DFT results

When La on Hf's site next to W on Hf's site in monoclinic HfO2 (space group P21/c) (charge -2, spin 3/2, about C1 symmetry, nucleus: O with 1 Hf at 2.02 Å, 1 W at 2.03 Å and 1 La at 2.24 Å, 2.03 Å from the atom with the most spin) is calculated with PBEsol on HSE06 geometries, the isotropic ¹⁷O hyperfine coupling a is 1.92 MHz, the axial ¹⁷O hyperfine coupling b (A∥ = a + 2b) is 1.75 MHz, the quadrupole coupling eQVzz/h of ¹⁷O is -2.66 MHz and the net spin on the atom (in its Voronoi cell) is 0.114 electrons.